Within r2SCAN, Ba2Bi2O2Se3 (C2/m) is found to have a ρ of 6.58 g cm⁻³, a decomposition energy (negative if stable) of -63 meV/atom and a cohesive energy (E_coh) of 4.14 eV atom⁻¹. B3 F12 K2 Na1 (P-3c1) was studied in r2SCAN+rVV10, where its ρ equals 2.39 g cm⁻³, its decomposition energy (negative if stable) equals 40 meV/atom and its cohesive energy (E_coh) equals 5.03 eV atom⁻¹. Na2Sr2PbO5 (C2) was studied in r2SCAN, where its ρ equals 5.60 g cm⁻³ and its cohesive energy (E_coh) equals 4.34 eV atom⁻¹. Within r2SCAN, MgSc3Hf4N8 (R-3m) is found to have a ρ of 8.97 g cm⁻³, a decomposition energy (negative if stable) of 9 meV/atom, a cohesive energy (E_coh) of 6.85 eV atom⁻¹ and a D(EF) of 0.20 per eV per atom. Within r2SCAN+rVV10, Ba1 Pb3 S4 (Pm-3m) is found to have a ρ of 6.61 g cm⁻³, a decomposition energy (negative if stable) of 17 meV/atom and a cohesive energy (E_coh) of 4.06 eV atom⁻¹. Within r2SCAN, BaBeSi (P-6m2) is found to have a ρ of 3.99 g cm⁻³, a decomposition energy (negative if stable) of 118 meV/atom, a cohesive energy (E_coh) of 3.74 eV atom⁻¹ and a D(EF) of 0.20 per eV per atom. B2 O5 Si1 (R32) was studied in r2SCAN+rVV10, where its ρ equals 1.87 g cm⁻³, its decomposition energy (negative if stable) equals 56 meV/atom and its cohesive energy (E_coh) equals 6.66 eV atom⁻¹. Within r2SCAN+rVV10, Li2RhH3 (I4/mmm) is found to have a ρ of 4.33 g cm⁻³, a cohesive energy (E_coh) of 3.06 eV atom⁻¹ and a D(EF) of 0.122 per eV per atom. Within r2SCAN, K2 O5 Si2 (Cc) is found to have a ρ of 2.58 g cm⁻³, a decomposition energy (negative if stable) of -17 meV/atom and a cohesive energy (E_coh) of 5.54 eV atom⁻¹. Measurements on K2 O5 Si2 (phase not stated) find a density of 2.5 g/cm³. Within r2SCAN, Ag3 P1 Se4 (Pmn2₁) is found to have a ρ of 5.71 g cm⁻³, a decomposition energy (negative if stable) of 2 meV/atom and a cohesive energy (E_coh) of 2.92 eV atom⁻¹. Within r2SCAN, Ba1 Ho1 Mn2 O6 (P4/mmm) is found to have a ρ of 7.40 g cm⁻³ and a D(EF) of 0.10 per eV per atom. Within r2SCAN+rVV10, LiSr2CoH6 (Fm-3m) (no spin) is found to have a ρ of 3.95 g cm⁻³, a cohesive energy (E_coh) of 2.95 eV atom⁻¹ and a D(EF) of 0.38 per eV per atom. Ca1 O6 Sr1 Te2 (P-1) was studied in r2SCAN, where its ρ equals 4.89 g cm⁻³, its decomposition energy (negative if stable) equals 67 meV/atom and its cohesive energy (E_coh) equals 4.60 eV atom⁻¹. Ba2Pt9B6 (P6/mmm) was studied in r2SCAN, where its ρ equals 12.99 g cm⁻³, its decomposition energy (negative if stable) equals 82 meV/atom, its cohesive energy (E_coh) equals 5.93 eV atom⁻¹ and its D(EF) equals 0.22 per eV per atom. Within r2SCAN+U+rVV10, Cr1 La1 O3 (R-3c) is found to have a ρ of 6.81 g cm⁻³ and a decomposition energy (negative if stable) of -141 meV/atom. Measurements on Cr1 La1 O3 (Pnma) find a density of 6.7 g/cm³. Ga2 Pd3 Sr1 (P6/mmm) was studied in r2SCAN, where its ρ equals 8.19 g cm⁻³, its cohesive energy (E_coh) equals 4.11 eV atom⁻¹ and its D(EF) equals 0.191 per eV per atom.